DFT results

| Formula | Space group | System | Method | Remark | Result |
|---|---|---|---|---|---|
| Si(111) with a full layer of H, one on each top Si atom | - | etch step (*Si)GeBr3 + HF(g) → *SiH + GeBr3F(g) (HF breaking the last Ge-Si back bond), 1.15 nm² surface cell | RPBE//r2SCAN+rVV10 | r2SCAN+rVV10 missed its lab check on barriers; a lower path may exist | forward activation barrier starting from the adsorbed reactant 2.31 eV; ETS − E_separated reactants 2.26 eV; Ea,rev (from the adsorbed products) 2.42 eV |
| amorphous SiO2 with 4.1 OH per nm² | - | reaction [C6H4N3]* + Mo(CO)6 → [C6H4N3]Mo(CO)5* + CO at a full inhibitor layer of benzotriazole (bound by benzotriazole + OH* → C6H4N3* + H2O; 2.1 per nm²), less one molecule per cell,, 1.45 nm² cell, gas at 10 Pa | transition-state theory on rev-vdW-DF2//r2SCAN+rVV10 | not checked against measurements; from a constrained structure, not a true saddle; one patch of a glass that a learned potential made; the reference layer relaxed to a lower form; the slab has a lower form; with estimated vibrations | log10 of the net rate per site in s⁻¹ at 150 °C, ignoring competing reactions -12.0; log10 of the net rate per site in s⁻¹ at 250 °C, ignoring competing reactions -9.7; log10 of the net rate per site in s⁻¹ at 350 °C, ignoring competing reactions -8.0 |
| O vacancy with 2 added H atoms near the amorphous Al₂O₃/amorphous InGa₃Zn₂O₈ interface | - | 1.2 Å from interface 1 on the amorphous Al₂O₃ side | HSE | one site in one model | net spin magnetic moment in charge state +1 1 μB; max. Hirshfeld spin per atom (Zn, q = +1) 0.39 μB |
| the gas-phase reaction Al(CH3)ClF → Al(CH3)F + Cl | - | - | r2SCAN+rVV10//PBE0-D3(BJ) | not checked against measurements | molar reaction enthalpy at 298 K 493.2 kJ/mol |
| two-monolayer pseudomorphic Nb film on Ta(110) | - | - | r2SCAN+rVV10 | the added element's arrangement is assumed | workfunction 4.7 eV |
| isolated Zn adatom on Zn(0001) | - | - | r2SCAN+rVV10 | - | adatom–Zn bond length (shortest) at the most stable site 2.77 Å; perpendicular height over the clean surface's highest atom, in the most favorable site 2.41 Å; net atomic charge from Bader analysis at the most stable site 0.00 e; absolute Hirshfeld spin moment of the adatom at its most stable site 0.00 μB; hcp-site energy referenced to the fcc site 0.004 eV |
| OH-terminated amorphous HfO₂ (6.7 groups/nm²) bearing Ru(dmbd)(CO)₂* formed from Ru(dmbd)(CO)₃ by CO elimination | - | reaction Ru(dmbd)(CO)2* + H2 → RuH(CO)2(dmbd·H)* (and then RuC8H12O2 leaves to the gas), 1.19 nm² supercell | r2SCAN+rVV10 | not checked against measurements; one patch of a glass that a learned potential made; the precursor's own reaction is doubtful; the saddle may be that of another motion | ETS − EIS, with the adsorbed state as initial state (IS) 0.96 eV; energy of the transition state with respect to the separated reactants 0.88 eV |
| CoSi2 | Fm-3m | interstitial Ti | RPBE + defect scattering theory | not checked against measurements | specific residual resistivity (dilute limit) 5.86 μΩ cm per at.% |
| amorphous 1:3:2 indium-gallium-zinc oxide | - | O atom (bonded to 2 In and 1 Ga; 3.93 Å from the defect) at an O vacancy holding one H (charge -1; as H on metal; the missing O was bonded to 1 In and 2 Ga; nearest metals Ga at 1.5 Å, Ga at 1.7 Å, In at 2.7 Å, Zn at 3.1 Å and In at 3.5 Å) | HSE06 on r2SCAN geometries | such values missed their lab check; a learned potential made the glass; metals trap two of the electrons, and in HSE06 such forms are almost never as stable as charge +1 | nuclear quadrupole coupling constant C_Q of ¹⁷O 5.81 MHz |
| gas-phase reaction GaH2(OH) → GaH2 + OH | - | - | a collision-limit estimate on PBE0-D3(BJ) | not checked against measurements | common logarithm of an upper bound on the high-pressure-limit rate constant in s⁻¹ at 200 °C -30.6; common logarithm of an upper bound on the high-pressure-limit rate constant in s⁻¹ at 300 °C -22.2; common logarithm of an upper bound on the high-pressure-limit rate constant in s⁻¹ at 400 °C -16.3 |
| amorphous Si₃N₄, surface groups: 4.3 NH₂/nm² + 4.3 NH/nm² | - | reaction N-H* + HBpin → N-B(pin)* + H2 (HBpin = pinacolborane), 1.16 nm² supercell | optB88-vdW//r2SCAN+rVV10 | r2SCAN+rVV10 missed its lab check on barriers; its edge-sharing tetrahedra may be unusually reactive; one patch of a glass that a learned potential made; the slab has a lower form | ETS − EIS, with the adsorbed state as initial state (IS) 1.04 eV; energy of the transition state with respect to the separated reactants 0.04 eV |
| layered hexagonal GaN alloyed with Gd (25% of the cation sublattice), flat layers imposed | - | fully relaxed Ga₃₆Gd₁₂N₄₈ supercell, one special quasi-random structure | HSE06 on r2SCAN+rVV10 geometries | not checked against measurements | energy difference from the wurtzite phase, E − E_wurtzite 338.2 meV per formula unit |